Simulation summary

Task: estimate the LAK on r2SCAN geometries result for a Zn atom (bonded to 4 O; 3.29 Å from the defect) at an O vacancy holding two H (charge +2; as one H on metal and a hydroxyl; the missing O was bonded to 2 In, 1 Ga and 1 Zn; nearest metals Ga at 1.9 Å, Zn at 2.1 Å, In at 2.3 Å, In at 2.5 Å and Zn at 3.3 Å) in amorphous InGaZnO4 (cooled at 3 K/ps) (remark: such values missed their lab check; a learned potential made the glass).
Answer: nuclear quadrupole coupling constant C_Q of ⁶⁷Zn 19.3 MHz